DFT results

| Formula | System | Functional | Remark | Ti 2p3/2 core-level shift with respect to the substrate line [eV] |
|---|---|---|---|---|
| bare TiN(100) | surface Ti atom (bonded to 5 N, and to Cl of the adsorbate; 0.1 Å above the adsorbate-free surface's top heavy atom) beside the adsorbed product of the step ZrCl4 → ZrCl3* + Cl*, coverage 0.86 per nm² | RPBE ΔSCF on r2SCAN+rVV10 geometries | its lab check passed, but had no case like this; the product may have lower forms | 0.47 |
| hydroxyl-covered anatase TiO$_{2}$(001) with a terminal OH density of 4.7 × 10¹⁴ cm⁻² | surface Ti atom (bonded to 4 O, and to O of the adsorbate; 1.6 Å below the adsorbate-free surface's top heavy atom) beside the adsorbed product of the step OH* + HCOOH → O2CH* + H2O, coverage 0.78 per nm² | HSE06 ΔSCF on r2SCAN+rVV10 geometries | the real surface's full reconstruction is left out; the product may have lower forms; less sure for a transition metal in a compound | -0.46 |